| Formula | Space group | System | Method | Work function [eV] |
|---|---|---|---|---|
| LiAu3 intermetallic | - | film, in (111) orientation,, thickness ~9 Å, Al replacing the outermost Au atoms | vdW-DF-C09 | 4.0 |
| LuNi2B2C (lutetium nickel borocarbide) | I4/mmm | (100) face, t_film = 6.9 Å | LDA | 4.6 |
| O1-cobalt(IV) oxide | P-3m1 | isolated sheet, 3L | rev-vdW-DF2 | 7.9 |
| niobium tungsten molybdenum sulfide NbWMoS6 | Cm | isolated sheet, 2L | LDA | 6.1 |